alpha-Al2O3 in R-3c, No. 167, Al-site Ge (Ge_Al), q = -3, Ge displaced from the lattice site after relaxation | DFT-HSE06 | length of each of the 3 shortest Ge–O contacts, counting neighbors of Ge and of its unrelaxed position: 2.05 Å | Ge–O stretching force constant for the 3 nearest O atoms among the neighbors of Ge and of its initial site: 6.4 eV/Å² | length of the 4th to 6th shortest Ge···O contacts among O atoms neighboring Ge or its site before relaxation: 2.72 Å | stretching constant k(Ge–O) for the 4th–6th nearest O among atoms neighboring Ge or its starting site: 2.2 eV/Å²